First-principles data

r2SCAN+rVV10 predicts that a loss peak (mostly the O-H stretch of OH bonded to Hf; the lower in wavenumber of 2 such) in the infrared difference spectrum (after less before, reacting groups only, field normal to the surface, 20 cm-1 line width) of the step Hf-O-H* + Hf(NMe2)4 → Hf-O-Hf(NMe2)3* + HNMe2 (earlier: HfCl4 binds at O-H and loses Cl as HCl, then H2O replaces the grafted group's Cl with OH, releasing HCl (three times)) on α-cristobalite SiO2(101) with 4.9 single silanols per nm² (1.6 nm² cell) (remark: not checked against measurements; the product may have lower forms) has a decrease in IR intensity per cell (single-line equivalent, matched by peak height) of 20 km/mol.
r2SCAN+rVV10 predicts that a loss peak (mostly the O-H stretch of weakly hydrogen-bonded OH bonded to Ga and W) in the infrared difference spectrum (after less before, reacting groups only, field normal to the surface, 20 cm-1 line width) of the step O-H* + O-WF5* → (O)2WF4* + HF (earlier: WF6 binds at O-H and loses F as HF) on OH-terminated amorphous InGaZnO4 (6.9 OH nm⁻²) (cell area 1.2 nm²) (remark: not checked against measurements; one small patch, and a learned potential made the glass; the product may have lower forms) has a decrease in IR intensity per cell (single-line equivalent, matched by peak height) of 89 km/mol.